{"compound": "La1 Li3 Sb2", "space_group": "P3̄m1, trigonal", "method": "r²SCAN", "effective mass of electrons in the (001) plane [m_0]": 0.31, "electron effective mass along the c axis [m_0]": 0.43}